Computed values

tetragonal Mn3Ga, +2% uniaxial strain along [001] by DFT-r2SCAN (remark: without LO-TO splitting) → ω_max(Γ) 258 1/cm
AlGaN2 [R3m] by DFT-r2SCAN (remark: without LO-TO splitting) → ω_max(Γ) 801 1/cm
Nb2Au3 [Fmmm, #69] by DFT-PBEsol → mean atomic volume 17.0 Å³ per atom
TaTiW2 [Fm-3m, #225] by DFT-HSE06 → density of states N(E) averaged over approximately E_F ± 0.2 eV 0.923 states/eV per atom, Fermi velocity averaged over the Fermi surface 6.834 10⁵ m/s